compound; system; functional; remark; distance of closest approach (at 300 eV) [Å]; distance of closest approach (at 1000 eV) [Å]; distance of closest approach (at 3000 eV) [Å]
free pair of neutral tantalum and lead atoms; lowest electronic state found, head-on collision, by centre-of-mass energy; scalar-relativistic Hartree-Fock; not checked against measurements; 1.033; 0.783; 0.590